- α-cristobalite SiO2(101) with 4.9 single silanols per nm², gain peak (mostly the O-H stretch of OH bonded to Hf; the 3rd highest in wavenumber of 3 such) in the infrared difference spectrum (after less before, reacting groups only, field normal to the surface, 20 cm-1 line width) of the step O-Hf(C5H5)(OH)2* + H2O → O-Hf(OH)3* + CpH (earlier: HfCp(NMe2)3 binds at O-H and loses NMe2 as HNMe2, then H2O replaces the grafted group's NMe2 with OH, releasing HNMe2 (twice)), 1.6 nm² cell: r2SCAN+rVV10 (remark: such values missed their lab check in r2SCAN+rVV10; the product may have lower forms) wave number (harmonic) 3814 1/cm
- Ru(0001), with a quarter layer of O in hcp hollows (2×2), band of the skeletal bend at C bonded to three C, Pt and Ru (mixed with the skeletal bend at CH bonded to two C and Pt; Ru-C stretch of CH2 bonded to C and Ru; the 3rd highest in wavenumber of 4 such; one mode per cell) at the reacting site after the step Pt(MeCp)Me3 → C9H15Pt* + H* (Pt(MeCp)Me3 dissociates at a C-H bond of the ring's methyl), 1.0 nm² cell: rev-vdW-DF2 (remark: such values missed their lab check in r2SCAN+rVV10; the product may have lower forms) wave number (harmonic) 398 1/cm
- dimerized Ge(100)-(2×1) slab with one Ge–OH and one Ge–H bond per dimer (all Ge–OH on the same side of the row), band of the rock of CH3 bonded to N (mixed with the N-C stretch of CH2 bonded to C and N; rock of CH3 bonded to C; the higher in wavenumber of 2 such; 3 modes per cell) at the reacting site after the step O-H* + Hf(NEtMe)4 → O-Hf(NEtMe)3* + HNEtMe, 1.3 nm² cell: PBEsol (remark: the product may have lower forms) intensity-weighted mean harmonic frequency 1213 1/cm
- Si(100)-(2×1):H with one H bonded to each Si of every dimer, band of the skeletal bend at C bonded to two C and Si (mixed with the skeletal bend at CH bonded to two C; one mode per cell) at the reacting site after the step Si-H* + SiPh(OMe)3 → Si-SiPh(OMe)2* + MeOH, 1.2 nm² cell: rev-vdW-DF2 (remark: the product may have lower forms) wave number (harmonic) 441 1/cm